Calculated properties

The reaction Zn-O + H2 → Zn-H + H-O of one molecule with one Zn-O bond in amorphous InGaZnO4 (at one 1.97 Å bond picked for a low transition state, with the attacked Zn bonded to 4 O, and the leaving O to 2 Zn and 2 In at angles of 84°, 113° and 166° to the bond) was studied in rev-vdW-DF2 on r2SCAN+rVV10 geometries (remark: barely checked against measurements; a learned potential made the glass; probably about 0.2 eV too low, to judge by coupled cluster on molecules; the search is unsure in glasses with a metal; reducing the cations instead may be far more favourable), where its ETS (vs. free gas + empty glass) equals 0.97 eV and its activation barrier ΔE‡ referenced to the molecule's most stable precursor state at the bond equals 0.73 eV.